Simulation summary

Hg(HF)2(AsF6)2 (P-1) by r2SCAN+rVV10 -> VB1–VB2 splitting 0.05 eV
Sb2Se2S (R3m) by r2SCAN+rVV10 -> VB1–VB2 splitting 0.94 eV
Ca2NI (P63/mmc) by r²SCAN -> VB1–VB2 splitting 0.00 eV
C18H10O4 (P-1) by r2SCAN+rVV10 -> VB1–VB2 splitting 1.54 eV
NaAcW2O8 (I-4) by r²SCAN -> VB1–VB2 splitting 0.00 eV
Sr2(O2)F2 (C2/m) by r²SCAN -> VB1–VB2 splitting 0.22 eV
Ba2PH (P21/c) by r2SCAN+rVV10 -> VB1–VB2 splitting 0.20 eV
LiZrNiAl (F-43m) by r²SCAN -> VB1–VB2 splitting 0.42 eV
MgCd4Se5 (R3m) by r2SCAN+rVV10 -> VB1–VB2 splitting 0.00 eV
Na2InSn2Cl7 (Imm2) by r2SCAN+rVV10 -> VB1–VB2 splitting 0.16 eV
K3Er2ScSe6 (C2/m) by r2SCAN+rVV10 -> VB1–VB2 splitting 0.00 eV
stannite Cu2MgSnSe4 by r²SCAN -> VB1–VB2 splitting 0.00 eV
ZnPtO3 (R-3) by r²SCAN -> VB1–VB2 splitting 0.13 eV
C7H8O4 (P21/c) by r2SCAN+rVV10 -> VB1–VB2 splitting 0.00 eV
AuGaSe2 (Cc) by r2SCAN+rVV10 -> VB1–VB2 splitting 0.99 eV
C8H17ClF2N3O2P (P-1) by r2SCAN+rVV10 -> VB1–VB2 splitting 0.00 eV
K10Se4S (I4/m) by r2SCAN+rVV10 -> VB1–VB2 splitting 0.00 eV
Tl2ZnSe4 (I-4) by r2SCAN+rVV10 -> VB1–VB2 splitting 0.00 eV
CsScO2 (I-42d) by r²SCAN -> VB1–VB2 splitting 0.00 eV
NaSb (P21/c) by r2SCAN+rVV10 -> VB1–VB2 splitting 0.00 eV
KNbSi2O7 (P4bm) by r²SCAN -> VB1–VB2 splitting 0.00 eV
CsCeAgS3 (Cmcm) by r2SCAN+rVV10 -> VB1–VB2 splitting 0.00 eV
Tl2TbTmS4 (P2/m) by r2SCAN+rVV10 -> VB1–VB2 splitting 0.84 eV
SrMgGe (Pnma) by r²SCAN -> VB1–VB2 splitting 0.00 eV
SrHf4N6 (Cmcm) by r²SCAN -> VB1–VB2 splitting 0.00 eV
CsRb3K2I6 (C2/m) by r2SCAN+rVV10 -> VB1–VB2 splitting 0.00 eV
C6H20Br2N2O2 (P-1) by r2SCAN+rVV10 -> VB1–VB2 splitting 0.08 eV
Cs2AgBi (Cmcm) by r2SCAN+rVV10 -> VB1–VB2 splitting 0.09 eV
NaSrI3 (P-6) by r2SCAN+rVV10 -> VB1–VB2 splitting 0.00 eV
Zr2RuPdSb2 (I-42d) by r²SCAN -> VB1–VB2 splitting 0.00 eV
Li6Ir2O7 (P-1) by r²SCAN -> VB1–VB2 splitting 0.14 eV
Li2SiF6 (P321) by r²SCAN -> VB1–VB2 splitting 0.00 eV